{"compound": "cubic Ni₃Si", "space_group": "Pm3̄m, No. 221", "system": "Ar interstitial, another low site, Ar takes a site of Si and pushes that atom out, Ar next to 11 Ni and 2 Si, host Si/Ni displaced off the lattice sites, 0.51 Å from the nearest ideal Si site", "method": "PBEsol on rescaled r²SCAN geometries", "remark": "not checked against measurements; the lowest interstitial has a host atom off its site, which may take a high barrier to reach; the small cell strains the interstitial, raising its energy", "ΔE vs. r2SCAN ground-state site (Ar coordinated by 11 Ni + 1 Si, one Si relocated to the Ni sublattice, off-site host Ni), excl. ZPE [eV]": 0.03}
{"compound": "single Pb adatom on clean TaC(100)", "method": "r²SCAN+rVV10", "d_min(adatom–C) at the saddle point of the lowest-energy hopping path [Å]": 2.70, "zTS − z_top(clean) for the lowest-barrier hop [Å]": 2.24, "q_Bader(TS), lowest-barrier hop [e]": 0.16, "adatom spin moment magnitude (Hirshfeld) at the lowest-barrier hopping saddle point [μB]": 0.00}